r2SCAN+rVV10 predicts that substitutional Au on the Pd site in PdSe (palladium(II) selenide) in P3̄m1 (1 in 18) has a density of states N(E) averaged over approximately E_F ± 0.4 eV of 0.519 states/eV per atom. MACE-MPA-0 (machine-learned potential) gives a (100)-oriented surface of CoB (cobalt monoboride) in Pnma (12.7 Å film) a surface energy per unit area of 2.6 J/m^2. PET-OMAD-S (machine-learned potential) gives substitutional Bi on the Ge site (next to 3 Ge and 1 Si) in Ge₃Si₂C in P3m1 (1 in 12) an energy of substitution of 1.7 eV. r2SCAN meta-GGA gives Si substituting for Ga in AlGaN2 in P3m1 (1 in 9) a computed widest band gap in the vicinity of the Fermi level of 3.398 eV and a computed occupied-unoccupied gap of 0.000 eV.